Simulation summary

formula & symmetry & case & functional & result \\
\hline
TiAs & P63/mmc & - & PBEsol & bulk resistivity at room temperature 32.2 μΩ cm \\
cubic perovskite SrSiO3 & - & - & a calculation of effective masses (r2SCAN on HSE06's structure, without spin-orbit coupling) & ⟨mh*⟩ 1.57 m_0; electron effective mass for density of states calculations 0.34 m_0; lightest principal electron mass 0.35 m_0; m*e along the heaviest axis 0.35 m_0; energy separation to the next conduction band at the CBM 2.54 eV; hole DOS mass 4.25 m_0 \\
thortveitite (Sc2Si2O7) & C2/m & - & HSE06 & calculated smallest valence-to-conduction band separation at the same k-point 6.58 eV \\
Ba3Ga2N4 & Pnna, orthorhombic & - & r2SCAN & ε∞ 6.36; lowest zone-center optical phonon frequency 27 1/cm; highest zone-centre vibrational frequency including the LO shift 611 1/cm \\
Sr2N & R-3m, rhombohedral & - & r2SCAN, from the optical spectrum & free-carrier plasma energy 2.61 eV \\
CoMnO2 & P3m1, trigonal & - & r2SCAN+U & maximum on-site magnetic moment 3.98 μB; saturation magnetization 0.00 T; energy change from FM to the most stable non-FM ordering -112 meV per magnetic atom \\
LiTlSe & P4/nmm, tetragonal & - & r2SCAN+rVV10 & total magnetic moment per atom 0.00 μB/atom \\
Li2BC & R-3m & - & r2SCAN+rVV10 & spectral width of the transparent region above the lowest plasmon frequency 0.00 eV; hyperbolic bandwidth 0.72 eV; metric chroma (C*) 48; L* 60; colour coordinate a* 43; b* value 21 \\
Al2S3 & R-3c, rhombohedral & - & r2SCAN+rVV10 & volume per atom 17.1 A^3/atom \\
Ba3SnO & P63/mmc & element: Ba & PET-OMAD, harmonic, on a structure that the potential relaxed and DFT didn't & wavenumber of the lowest-lying q = 0 optical phonon computed with an ML potential (negative for an unstable mode) -26 1/cm; maximum phonon frequency at Γ from a machine-learned interatomic potential (no NAC) 337 1/cm; lowest vibrational wavenumber among modes that double the unit cell (machine-learned force field, negative when imaginary) 15 1/cm; imaginary soft-mode frequency from an ML potential (most negative value, 0 if none) -26 1/cm; highest phonon frequency from a machine-learned interatomic potential 340 1/cm \\
Cd2SeCl2 & P3m1, trigonal & - & r2SCAN+rVV10 & mass per unit volume 4.79 g/cm3; energy above the lowest-energy combination of other phases 144 meV per atom; atomization energy per atom 2.60 eV/atom \\
AgAuCl4 & C2/c, monoclinic & - & optB86b-vdW & formation enthalpy -0.50 eV/atom \\
BTeO3F & R3, rhombohedral & - & r2SCAN+rVV10 & calculated smallest valence-to-conduction band separation at the same k-point 4.84 eV \\
Ac2O2Te & Amm2, orthorhombic & - & r2SCAN+rVV10 & mass per unit volume 7.79 g/cm3; energy above the lowest-energy combination of other phases 73 meV per atom; atomization energy per atom 6.43 eV/atom \\
CsCu3S2 & P-3m1, trigonal & temperature: 300 & self-consistent phonons (a learned potential corrected by r2SCAN+rVV10, on DFT's structure as the potential relaxed it when warm) & lowest static phonon frequency in the supercell at room temperature (SCPH, r2SCAN-corrected potential) 20 1/cm; lowest static phonon frequency among unit-cell-doubling modes at room temperature from SCPH using an r²SCAN-corrected interatomic potential 25 1/cm; lowest static optical phonon frequency at Γ (SCPH, r²SCAN-corrected potential, 300 K) 63 1/cm; static frequency of the lowest zone-center optical phonon, if polar, at room temperature (SCPH, r2SCAN-corrected potential) 63 1/cm; anharmonicity measure σ at room temperature from SCPH with an r2SCAN+rVV10-corrected potential 0.27; vibrational free energy at room temperature from SCPH with an r2SCAN-corrected potential -36.2 meV per atom \\
Th2AlGe2 & P4/mbm, tetragonal & - & PBEsol & formation enthalpy -0.61 eV/atom \\